Simulation summary

Formula & Space group & Functional & Result \\
\hline
Au3IrSn4Sr2 & P-4m2, No. 115 & DFT (r2SCAN) & zz component of the Sr electric-field-gradient tensor in its principal axis system -1.10 ×10²¹ V/m²; Sr-site field-gradient asymmetry parameter 0.20; absolute value of the nuclear quadrupole coupling constant of strontium 8.10 MHz; highest NQR transition frequency for Sr 1.34 MHz \\
AgCa2Y & P4mm, No. 99 & DFT (r2SCAN) & zz component of the Y electric-field-gradient tensor in its principal axis system 1.32 ×10²¹ V/m²; Y-site field-gradient asymmetry parameter 0.00; zz component of the Ag electric-field-gradient tensor in its principal axis system 0.47 ×10²¹ V/m²; Ag-site field-gradient asymmetry parameter 0.00 \\
Co2Ge4Tm3 & C2/m, No. 12 & DFT (r2SCAN) & zz component of the Co electric-field-gradient tensor in its principal axis system 4.69 ×10²¹ V/m²; Co-site field-gradient asymmetry parameter 0.96; absolute value of the nuclear quadrupole coupling constant of cobalt 47.6 MHz; highest NQR transition frequency for Co 9.18 MHz \\
IrRh4Ti & Cmmm, No. 65 & DFT (r2SCAN) & zz component of the Ti electric-field-gradient tensor in its principal axis system 0.62 ×10²¹ V/m²; Ti-site field-gradient asymmetry parameter 0.34; absolute value of the nuclear quadrupole coupling constant of titanium 3.69 MHz; highest NQR transition frequency for Ti 0.781 MHz \\
Co9ScZr2 & R-3m, No. 166 & DFT (r2SCAN) & zz component of the Sc electric-field-gradient tensor in its principal axis system 3.02 ×10²¹ V/m²; Sc-site field-gradient asymmetry parameter 0.00; absolute value of the nuclear quadrupole coupling constant of scandium 16.1 MHz; highest NQR transition frequency for Sc 3.45 MHz; zz component of the Zr electric-field-gradient tensor in its principal axis system 2.52 ×10²¹ V/m²; Zr-site field-gradient asymmetry parameter 0.00 \\
Hf2Pd9Te & P4/mmm, No. 123 & DFT (r2SCAN) & zz component of the Hf electric-field-gradient tensor in its principal axis system -0.52 ×10²¹ V/m²; Hf-site field-gradient asymmetry parameter 0.00; absolute value of the nuclear quadrupole coupling constant of hafnium 42.6 MHz; highest NQR transition frequency for Hf 9.14 MHz \\
CoPt9Sn2 & P4/mmm, No. 123 & DFT (r2SCAN) & zz component of the Co electric-field-gradient tensor in its principal axis system -3.53 ×10²¹ V/m²; Co-site field-gradient asymmetry parameter 0.00; absolute value of the nuclear quadrupole coupling constant of cobalt 35.8 MHz; highest NQR transition frequency for Co 7.67 MHz; zz component of the Sn electric-field-gradient tensor in its principal axis system 1.36 ×10²¹ V/m²; Sn-site field-gradient asymmetry parameter 0.00 \\
BaI6Th & Cc, No. 9 & r2SCAN+rVV10 & zz component of the Ba electric-field-gradient tensor in its principal axis system 4.70 ×10²¹ V/m²; Ba-site field-gradient asymmetry parameter 0.65; absolute value of the nuclear quadrupole coupling constant of barium 26.8 MHz; highest NQR transition frequency for Ba 14.3 MHz; zz component of the Th electric-field-gradient tensor in its principal axis system 7.82 ×10²¹ V/m²; Th-site field-gradient asymmetry parameter 0.78 \\
Li3BaSr2BiSb2 & Amm2 & r2SCAN+rVV10 & zz component of the Ba electric-field-gradient tensor in its principal axis system 9.64 ×10²¹ V/m²; Ba-site field-gradient asymmetry parameter 0.01; absolute value of the nuclear quadrupole coupling constant of barium 55.0 MHz; highest NQR transition frequency for Ba 27.5 MHz; zz component of the Sr electric-field-gradient tensor in its principal axis system 5.44 ×10²¹ V/m²; Sr-site field-gradient asymmetry parameter 0.04 \\
GaS2Y4 & Cmcm, No. 63 & DFT (r2SCAN) & zz component of the Ga electric-field-gradient tensor in its principal axis system -2.30 ×10²¹ V/m²; Ga-site field-gradient asymmetry parameter 0.82; absolute value of the nuclear quadrupole coupling constant of gallium 9.50 MHz; highest NQR transition frequency for Ga 5.26 MHz; zz component of the S electric-field-gradient tensor in its principal axis system -1.00 ×10²¹ V/m²; S-site field-gradient asymmetry parameter 0.66 \\
C12H25Cl3CuN4 & R3, No. 146 & r2SCAN+rVV10 & zz component of the Cu electric-field-gradient tensor in its principal axis system 18.6 ×10²¹ V/m²; Cu-site field-gradient asymmetry parameter 0.00; absolute value of the nuclear quadrupole coupling constant of copper 98.9 MHz; highest NQR transition frequency for Cu 49.5 MHz; zz component of the Cl electric-field-gradient tensor in its principal axis system 9.68 ×10²¹ V/m²; Cl-site field-gradient asymmetry parameter 0.21 \\
CsH5O12P3Re & P-1, No. 2 & DFT (r2SCAN) & zz component of the Cs electric-field-gradient tensor in its principal axis system -3.35 ×10²¹ V/m²; Cs-site field-gradient asymmetry parameter 0.13; absolute value of the nuclear quadrupole coupling constant of cesium 0.278 MHz; highest NQR transition frequency for Cs 0.059 MHz; zz component of the Re electric-field-gradient tensor in its principal axis system 26.4 ×10²¹ V/m²; Re-site field-gradient asymmetry parameter 0.15 \\
TaNb14Al & P4/mmm & DFT (r2SCAN) & zz component of the Ta electric-field-gradient tensor in its principal axis system 2.09 ×10²¹ V/m²; Ta-site field-gradient asymmetry parameter 0.00; absolute value of the nuclear quadrupole coupling constant of tantalum 160 MHz; highest NQR transition frequency for Ta 34.4 MHz; zz component of the Al electric-field-gradient tensor in its principal axis system -0.07 ×10²¹ V/m²; Al-site field-gradient asymmetry parameter 0.00 \\
Ag2AlCuTe4 & I-4, No. 82 & r2SCAN+rVV10 & zz component of the Cu electric-field-gradient tensor in its principal axis system -0.11 ×10²¹ V/m²; Cu-site field-gradient asymmetry parameter 0.00; absolute value of the nuclear quadrupole coupling constant of copper 0.603 MHz; highest NQR transition frequency for Cu 0.301 MHz; zz component of the Al electric-field-gradient tensor in its principal axis system -0.09 ×10²¹ V/m²; Al-site field-gradient asymmetry parameter 0.00 \\
FrLaS2 & R-3m & r2SCAN+rVV10 & zz component of the S electric-field-gradient tensor in its principal axis system 0.32 ×10²¹ V/m²; S-site field-gradient asymmetry parameter 0.00; absolute value of the nuclear quadrupole coupling constant of sulfur 0.540 MHz; highest NQR transition frequency for S 0.270 MHz \\
Ba3OSb & Cmcm, No. 63 & r2SCAN+rVV10 & zz component of the Sb electric-field-gradient tensor in its principal axis system -2.19 ×10²¹ V/m²; Sb-site field-gradient asymmetry parameter 0.63; absolute value of the nuclear quadrupole coupling constant of antimony 28.7 MHz; highest NQR transition frequency for Sb 8.08 MHz; zz component of the O electric-field-gradient tensor in its principal axis system -0.54 ×10²¹ V/m²; O-site field-gradient asymmetry parameter 0.60 \\